DFT results

At the TM level, neutral nickel on the iron site (next to 2 Co, 4 Fe, 5 Ni and 1 Pd) in Fe<sub>6</sub>Co<sub>2</sub>PdNi<sub>3</sub> in P2/m (24-site supercell, all Δμ = 0 relative to the elemental phases) (remark: doubtful: it includes the strain energy of another functional's geometry) shows an energy of formation of -0.1 eV. According to mBEEF, a neutral native hydrogen interstitial in Ba<sub>2</sub>NH in R3m (28-site supercell, all Δμ = 0 relative to the elemental phases) (remark: doubtful: it includes the strain energy of another functional's geometry) has an energy of formation of 0.4 eV. At the HSE level, a neutral magnesium vacancy (next to 2 Ga and 10 Mg) in Mg<sub>14</sub>CrGa in P-6m2 (32-site supercell, all Δμ = 0 relative to the elemental phases) (remark: doubtful: it includes the strain energy of another functional's geometry) shows an energy of formation of 0.9 eV. According to PET-MAD-S 1.6 (machine-learned potential), a neutral aluminum vacancy (next to 2 As and 2 Sb) in In<sub>2</sub>AlAsSb<sub>2</sub> in Pm (24-site supercell, all Δμ = 0 relative to the elemental phases) has an energy of formation of 2.9 eV. At the MS-PBEl level, a neutral copper vacancy in AgCu<sub>4</sub>Sn in F-43m (24-site supercell, all Δμ = 0 relative to the elemental phases) (remark: doubtful: it includes the strain energy of another functional's geometry) shows an energy of formation of 0.9 eV. At the PBEsol+D3(BJ) level, neutral aluminum on the gallium site (site 4 of 5) in ordered Ga<sub>0.625</sub>Al<sub>0.375</sub>P<sub>0.625</sub>As<sub>0.375</sub> in P1 (32-site supercell, all Δμ = 0 relative to the elemental phases) (remark: doubtful: it includes the strain energy of another functional's geometry) shows an energy of formation of 0.0 eV. According to r²SCAN-L, neutral hafnium on the palladium site (site 2 of 5) in HfPd<sub>14</sub>Ag in P4/mmm (32-site supercell, all Δμ = 0 relative to the elemental phases) (remark: doubtful: it includes the strain energy of another functional's geometry) has an energy of formation of -3.0 eV. At the BLYP level, a neutral vacant Al site (VAl) (12-fold site) in Al8 Fe4 U1 in C2/m (relative to the pure elements, supercell of 26 atoms) (remark: doubtful: it includes the strain energy of another functional's geometry) shows an energy of formation of 2.1 eV. According to LDA, neutral fluorine in an interstitial position in Y<sub>3</sub>ScO<sub>6</sub> in Cmc2<sub>1</sub> (40-site supercell, all Δμ = 0 relative to the elemental phases) (remark: doubtful: it includes the strain energy of another functional's geometry) has an energy of formation of -1.5 eV. According to r²SCAN+SOC, neutral indium on the selenium site in CdIn<sub>2</sub>SeTe<sub>3</sub> in P1 (35-site supercell, all Δμ = 0 relative to the elemental phases) (remark: doubtful: it includes the strain energy of another functional's geometry) has an energy of formation of 2.5 eV. At the r²SCAN+SOC level, a neutral tellurium vacancy (site 1 of 2) in La<sub>4</sub>AsTe<sub>3</sub> in R-3m (32-site supercell, all Δμ = 0 relative to the elemental phases) (remark: doubtful: it includes the strain energy of another functional's geometry) shows an energy of formation of 4.4 eV. At the r²SCAN level, a neutral O vacancy (site 2 of 3) in Sr2CaNbO6 in P21/c (40-atom cell, from the pure elements) shows an energy of formation of -0.9 eV. At the SevenNet-0 (machine-learned potential) level, a neutral ruthenium vacancy (next to 1 Pt, 5 Ru and 7 Ta) in Ta<sub>5</sub>Ru<sub>6</sub>Pt in C2/m (24-site supercell, all Δμ = 0 relative to the elemental phases) shows an energy of formation of 1.8 eV. At the rSCAN level, a neutral magnesium vacancy (3-fold site) in RbMg<sub>4</sub>Sb<sub>3</sub> in R-3m (32-site supercell, all Δμ = 0 relative to the elemental phases) (remark: doubtful: it includes the strain energy of another functional's geometry) shows an energy of formation of 2.6 eV. According to r²SCAN, a neutral Ti vacancy in TiNi5As in P4/mmm (28-atom cell, from the pure elements) has an energy of formation of 3.1 eV. According to GGA-PBEsol, a neutral tin vacancy (site 2 of 4) in AuCu<sub>7</sub>Sn<sub>8</sub> in P-3m1 (48-site supercell, all Δμ = 0 relative to the elemental phases) has an energy of formation of 1.8 eV. At the SevenNet-0 (machine-learned potential) level, a neutral tungsten vacancy in WPt<sub>6</sub>In in P4/mmm (32-site supercell, all Δμ = 0 relative to the elemental phases) shows an energy of formation of 1.8 eV. According to PET-OMAD-S (machine-learned potential), neutral cadmium on the zinc site (next to 4 S) in Cd<sub>5</sub>Zn<sub>2</sub>S<sub>6</sub>Se in R3m (42-site supercell, all Δμ = 0 relative to the elemental phases) has an energy of formation of 0.1 eV. According to GGA-PBEsol, neutral lithium in an interstitial position in cubic SrTiO<sub>3</sub> in Pm-3m (40-site supercell, all Δμ = 0 relative to the elemental phases) (remark: doubtful: the cell's symmetry or starting geometry may have kept it from a lower structure) has an energy of formation of 0.8 eV. At the HSE level, a neutral zirconium vacancy (12-fold site) in Zr<sub>4</sub>O in Pm-3m (40-atom supercell, O-rich conditions) (remark: doubtful: it includes the strain energy of another functional's geometry) shows an energy of formation of 1.4 eV. According to PET-MAD-S 1.6 (machine-learned potential), neutral carbon in an interstitial position in HfTa<sub>2</sub>Nb<sub>3</sub>N<sub>6</sub> in P-6m2 (48-site supercell, all Δμ = 0 relative to the elemental phases) has an energy of formation of 5.3 eV. According to LDA, a neutral As vacancy (site 3 of 4) in In3Ga3As4Sb2 in Pm (24-atom cell, from the pure elements) has an energy of formation of 2.0 eV. At the rev-vdW-DF2 level, neutral nitrogen in an interstitial position in PdBiSe in P3m1 (27-site supercell, all Δμ = 0 relative to the elemental phases) (remark: doubtful: it includes the strain energy of another functional's geometry) shows an energy of formation of 1.7 eV. At the SevenNet-0 (machine-learned potential) level, a neutral mercury vacancy (site 1 of 3) in ordered Cd<sub>0.2</sub>Hg<sub>0.6</sub>Zn<sub>0.2</sub>Te in Cm (30-site supercell, all Δμ = 0 relative to the elemental phases) shows an energy of formation of 0.9 eV.